First-principles data

anatase titanium dioxide, started as C2/c; GFN1-xTB (tight binding); ΔE vs. anatase: 0.000 meV per atom